DFT results

v2-sregTM predicts that the neutral Hf vacancy (V$_{Hf}$) (6-fold site) in rhombohedral Hf$_{2}$Ti$_{3}$Al$_{2}$C$_{3}$ (No. 160) (40-atom cell) has a density of states within about 0.4 eV of the Fermi level of 0.397 states/eV per atom. r²SCAN+rVV10 gives a Zn atom occupying a Cu lattice site (Zn$_{Cu}$) in tetragonal CoCuIn$_{2}$ (No. 123) (1 in 8) a density of states within about 0.4 eV of the Fermi level of 0.337 states/eV per atom, a net spin moment of the cell of 0.000 μB and a largest spin moment on one atom of 1.188 μB. r²SCAN+SOC predicts that a neutral Mg-on-Al antisite defect (Mg$_{Al}$) in rhombohedral Mg$_{2}$IrAl$_{3}$ (No. 166) (24-atom cell) has a density of states within about 0.4 eV of the Fermi level of 0.316 states/eV per atom. HSE06 gives a W atom occupying a Ni lattice site (W$_{Ni}$) in L12 Ni$_{3}$Sn (No. 221) (1 in 24) a density of states within about 0.4 eV of the Fermi level of 0.443 states/eV per atom. r²SCAN gives a Bi atom occupying a Si lattice site (Bi$_{Si}$) in tetragonal Zr$_{2}$TaSi$_{2}$ (No. 127) (12.5% Bi) (remark: doubtful: the average over energy may be far from the value at the Fermi level itself, and can even change the other way) a density of states within about 0.4 eV of the Fermi level of 0.395 states/eV per atom. LDA gives the neutral Se vacancy (V$_{Se}$) (site 7 of 9) in triclinic Ti$_{2}$Sn$_{3}$SSe$_{9}$ (No. 1) (30-atom cell) a density of states within about 0.4 eV of the Fermi level of 0.295 states/eV per atom. PBEsol predicts that an Au atom occupying an Ag lattice site (Au$_{Ag}$) in cubic ZrNi$_{4}$Ag (No. 216) (1 in 4) has a density of states within about 0.4 eV of the Fermi level of 0.759 states/eV per atom. r²SCAN predicts that tetragonal ThIr$_{2}$Ge$_{2}$ (No. 129) has a density of states within about 0.4 eV of the Fermi level of 0.470 states/eV per atom. PBEsol predicts that the neutral Sn vacancy (V$_{Sn}$) (site 2 of 2) in tetragonal USn$_{3}$ (No. 123) (32-atom cell) has a density of states within about 0.4 eV of the Fermi level of 1.718 states/eV per atom, a spin polarisation near the Fermi level of 1.22 %, a net spin moment of the cell of 0.887 μB and a largest spin moment on one atom of 1.923 μB. r²SCAN predicts that the neutral Ni vacancy (V$_{Ni}$) (site 1 of 5) in monoclinic PtNi$_{5}$GeSi$_{5}$ (No. 6) (24-atom cell) has a density of states within about 0.4 eV of the Fermi level of 0.277 states/eV per atom. HSEsol predicts that monoclinic Y$_{2}$Cr$_{2}$CSi$_{2}$ (No. 12) has a density of states within about 0.4 eV of the Fermi level of 0.267 states/eV per atom. PBEsol predicts that neutral interstitial O (O$_{i}$) in tetragonal Sr$_{4}$RuFe$_{3}$O$_{12}$ (No. 123) (40-atom cell) (remark: doubtful: the cells may be in different spin or electronic states, so their differences needn't come from the stated change) has a density of states within about 0.4 eV of the Fermi level of 0.331 states/eV per atom, a spin polarisation near the Fermi level of -12.27 % and a net spin moment of the cell of 18.8 μB. PBEsol predicts that a Li atom occupying an Ag lattice site (Li$_{Ag}$) (site 3 of 4) in triclinic Pt$_{3}$Ag$_{2}$ (No. 1) (1 in 12) has a density of states within about 0.4 eV of the Fermi level of 0.845 states/eV per atom. r²SCAN gives a Nb atom occupying a Si lattice site (Nb$_{Si}$) in trigonal TaSi$_{2}$ (tantalum disilicide) (No. 151) (1 in 18) a density of states within about 0.4 eV of the Fermi level of 0.317 states/eV per atom. HSE06 gives C49 titanium disilicide (No. 63) a density of states within about 0.4 eV of the Fermi level of 0.216 states/eV per atom. optB88-vdW predicts that monoclinic Cu$_{3}$AgBr$_{2}$Cl$_{6}$ (No. 8) has a density of states within about 0.4 eV of the Fermi level of 0.768 states/eV per atom and a largest spin moment on one atom of 0.000 μB. LDA predicts that Fe substituting for Cu in MgAgCu (P4/nmm) (1 in 8) has a density of states within about 0.4 eV of the Fermi level of 0.387 states/eV per atom, a spin polarisation near the Fermi level of -20.10 %, a net spin moment of the cell of 2.269 μB and a largest spin moment on one atom of 2.285 μB. r²SCAN predicts that SrCaRh2Ge2 (P4mm) has a density of states within about 0.4 eV of the Fermi level of 0.557 states/eV per atom. r²SCAN gives Cr substituting for Mn (site 1 of 2) in MnNi5 (Fmmm) (1 in 8) (remark: doubtful) a density of states within about 0.4 eV of the Fermi level of 1.037 states/eV per atom, a spin polarisation near the Fermi level of -63.81 %, a net spin moment of the cell of 22.38 μB and a largest spin moment on one atom of 3.611 μB. MS-PBEl gives O substituting for N (next to 6 Mo) in TiMo3N4 (P63/mmc) (1 in 16) a density of states within about 0.4 eV of the Fermi level of 0.462 states/eV per atom. PBEsol gives a neutral Fe-on-Mn antisite in Ti3MnFe2 (P4/mmm) (24-atom cell) a density of states within about 0.4 eV of the Fermi level of 0.625 states/eV per atom, a net spin moment of the cell of 0.067 μB and a largest spin moment on one atom of 0.034 μB. PBEsol+SOC gives rhombohedral Zr$_{3}$VS$_{8}$ (No. 166) a density of states within about 0.4 eV of the Fermi level of 0.342 states/eV per atom, a largest spin moment on one atom of 0.990 μB and a largest orbital moment on one atom, in size of 0.025 μB. HSE06 predicts that orthorhombic LaScHfPt$_{2}$ (No. 22) has a density of states within about 0.4 eV of the Fermi level of 0.728 states/eV per atom, a shear modulus (Hill average) of 27.94 GPa, a Young's modulus (Hill average) of 77.42 GPa, a Poisson's ratio (Hill average) of 0.386, a longitudinal speed of sound in a polycrystal of 3.711 km/s and a transverse speed of sound in a polycrystal of 1.601 km/s. optB86b-vdW gives rock-salt indium(II) selenide a density of states within about 0.4 eV of the Fermi level of 0.448 states/eV per atom. optPBE-vdW gives a Hf atom occupying a Ni lattice site (Hf$_{Ni}$) in L12 PtNi$_{3}$ (No. 221) (1 in 24) a density of states within about 0.4 eV of the Fermi level of 1.531 states/eV per atom, a spin polarisation near the Fermi level of -39.70 %, a net spin moment of the cell of 13.96 μB and a largest spin moment on one atom of 0.638 μB. PBEsol gives tetragonal V$_{4}$Mo$_{3}$Co (No. 123) a density of states within about 0.4 eV of the Fermi level of 0.940 states/eV per atom, a spin polarisation near the Fermi level of 8.25 % and a largest spin moment on one atom of 0.888 μB. PBEsol predicts that the neutral N vacancy (V$_{N}$) in cubic RhCo$_{3}$N (No. 221) (40-atom cell) has a density of states within about 0.4 eV of the Fermi level of 1.210 states/eV per atom, a spin polarisation near the Fermi level of -46.14 % and a largest spin moment on one atom of 1.781 μB. PBEsol predicts that tetragonal Ca$_{2}$MgPt$_{4}$Al$_{3}$ (No. 115) has a density of states within about 0.4 eV of the Fermi level of 0.410 states/eV per atom. r²SCAN+SOC predicts that monoclinic Ba$_{2}$LaZrO$_{6}$ (No. 12) has a density of states within about 0.4 eV of the Fermi level of 0.874 states/eV per atom. HSE06 gives a Ge atom occupying a Si lattice site (Ge$_{Si}$) in hexagonal La$_{2}$RhSi$_{3}$ (No. 191) (1 in 12) a density of states within about 0.4 eV of the Fermi level of 0.352 states/eV per atom. r²SCAN gives hexagonal yttrium disilicide a density of states within about 0.4 eV of the Fermi level of 0.508 states/eV per atom. r²SCAN predicts that cubic Zr$_{6}$AgIn (No. 200) has a density of states within about 0.4 eV of the Fermi level of 0.926 states/eV per atom.